First-principles data

* BaB2S4 (Cc), neutral B vacancy (3-fold site), 28-atom cell, from the pure elements: MACE-MPA-0 (machine-learned potential) E_f 2.36 eV
* Li2TaNbO6 (R3): PBE computed largest gap near EF 3.432 eV, computed energy gap between occupied and unoccupied states 3.432 eV
* CoIr intermetallic (C2/m, No. 12): MACE-MPA-0 (machine-learned potential) formation energy 0.02 eV per atom
* Si6Ge5Sn (P3m1, No. 156): PBEsol formation energy 0.06 eV per atom
* Ni3Sn2Bi2 intermetallic (C2/m, No. 12), (001)-oriented surface, 10.5 Å film: vdW-DF (remark: doubtful: it includes the strain energy of another functional's geometry) surface energy 0.49 J m-2
* copper indium sulfide CuInS2 (P6_3/mmc, No. 194): PBE+D3 computed largest gap near EF 0.972 eV, computed energy gap between occupied and unoccupied states 0.972 eV; vs expt.: CuInS2 (phase not stated): band gap 1.55 eV (77 K)
* tantalum vanadium hydride TaVH (Cm, No. 8): PET-OMat-S (machine-learned potential) compression modulus 175 GPa
* strontium tin sulfide SrSnS3 (Pnma, No. 62), (010)-oriented surface, 3.9 Å film: r2SCAN computed bandgap 3.02 eV
* MgSn4GeO6 (Pmm2, No. 25): r2SCAN+rVV10 (remark: doubtful: the cell and its end members may not have kept one structure) mixing energy relative to MgSn5O6 and MgGe5O6 in the Pmm2 structure 8.119 meV per atom
* Sb2STe2 (P3m1), neutral Te vacancy (site 2 of 6), 45-atom cell: PBE+D3(BJ) mean radial displacement of the defect's first coordination shell (positive outward) -0.176 Å, max. displacement of host atoms 0.324 Å
* GaTeCl (Pnnm, No. 58), two-dimensional structure, 3 layers: r2SCAN+D3(BJ) direction-averaged hole mass mh (harmonic mean) 0.335 m₀
* SnSi2Ge3 (Pmn2_1, No. 31): SevenNet-l3i5 (machine-learned potential) volume 24.2 Å³ per atom
* niobium tungsten molybdenum selenide NbW2MoSe8 (Pmm2, No. 25), Te-on-Se substitution (Te(Se)) (next to 2 Mo and 1 W), 1 in 16: PBE+D3(BJ) substitution energy E_sub 0.68 eV
* scandium copper aluminum oxide ScCu2AlO4 (P-3m1, No. 164): LDA computed min. direct gap 2.151 eV
* AlCl3 (C2/m), sheet, 2 layers: PET-MAD-S 1.6+D3(BJ) (machine-learned potential) cleavage energy Ecl 0.22 J m-2
* lithium scandium sulfide LiScS2 (P-6m2, No. 187), (11-20)-oriented surface, 13.0 Å film: PBEsol conduction band minimum below the vacuum level 3.71 eV